Formula, Space group, Functional, Remark, Formation energy [eV/atom]
Pd₃Si₂, R-3m, r2SCAN, -, -0.34
AlCuZr, P6₃/mmc, PBEsol, -, -0.38
ordered In₀.₂₅Al₀.₇₅As₀.₇₅P₀.₂₅, Pm, r2SCAN, -, -0.57
CdMgSe₇Zn₅, R3m, LDA, doubtful: it includes the strain energy of another functional's geometry, -0.70
AlGaO₂S₂Zn, C2, r²SCAN+D3(BJ), -, -1.64
L12 Rh₃Zr, Pm-3m, LDA, -, -0.71
VNb2Pt, P42/mmc, LDA, -, -0.33
Pt₂Sc₃, P-3m1, SCAN, doubtful: it includes the strain energy of another functional's geometry, -1.32
Co5NiPt3, P31m, PBEsol, -, 0.01
Ge₂SSnTe₃, Cm, PBEsol, -, -0.14
AgCd₂GaTe₄, I-42m, PBEsol, -, -0.30
In₂NZr₆, Fm-3m, PET-OMAD-S (machine-learned potential), -, -0.67
ordered Mg₀.₂₅Zn₀.₇₅Se₀.₅Te₀.₅, Pm, PET-OMat-S (machine-learned potential), -, -0.70
CaPt₃Zr₂, P4/mmm, MACE-MPA-0 (machine-learned potential), -, -0.97
AgCu₂InSe₄, I-42m, HSE06, -, -0.28
Mg3Pd4Al2, P-3m1, BEEF-vdW, -, -0.70